Computed values

MACE-MPA-0 (machine-learned potential) run on MgCd2Cu3O6 (P3m1) finished: lowest zone-center optical phonon frequency (negative if imaginary) = 24.01 1/cm
PET-OMat-S (machine-learned potential) run on fluorite-type CoSi2 finished: lowest zone-center optical phonon frequency (negative if imaginary) = 319.4 1/cm
optB88-vdW run on rock-salt AgF (Fm-3m), +2.4% uniaxial strain along [001] (remark: doubtful) finished: lowest zone-center optical phonon frequency (negative if imaginary) = 133.4 1/cm
MACE-MPA-0 (machine-learned potential) run on TiZrSnBaO6 (No. 216) finished: lowest zone-center optical phonon frequency (negative if imaginary) = -149.4 1/cm
DFT (PBEsol) run on Li3NbS4 (P-43m), +1.5% biaxial strain in the (001) plane finished: lowest zone-center optical phonon frequency (negative if imaginary) = 87.40 1/cm
DFT (PBE) run on LuTaSe4 (P-4m2) finished: lowest zone-center optical phonon frequency (negative if imaginary) = -77.80 1/cm
PET-OMat-S (machine-learned potential) run on VHfN2 (No. 164) finished: lowest zone-center optical phonon frequency (negative if imaginary) = 148.5 1/cm
DFT-LDA run on W2SSeTe2 (No. 156), (0001)-plane biaxial strain: +3% finished: lowest zone-center optical phonon frequency (negative if imaginary) = 26.13 1/cm
SevenNet-l3i5 (machine-learned potential) run on TiGeC2 (No. 156) finished: lowest zone-center optical phonon frequency (negative if imaginary) = 125.1 1/cm
PET-OMat-S (machine-learned potential) run on Hg2SSe (Cm) finished: lowest zone-center optical phonon frequency (negative if imaginary) = 21.61 1/cm
PET-OMat-S (machine-learned potential) run on CsCl-type RuTi, +1.2% strain applied along the [110] axis finished: lowest zone-center optical phonon frequency (negative if imaginary) = 206.5 1/cm
PET-MAD-S 1.6 (machine-learned potential) run on Y2In5N7 (R-3m) finished: lowest zone-center optical phonon frequency (negative if imaginary) = 54.17 1/cm